With MACE-MPA-0 (machine-learned potential), we obtain for CsRbPdC2 (space group P3m1) an arithmetic mean of the Voigt and Reuss shear moduli of 11.82 GPa, a polycrystalline Young's modulus (Hill) of 31.64 GPa, a C11 of 31.56 GPa, a C12 of 18.31 GPa, a C13 of 9.46 GPa and a C33 of 233.2 GPa.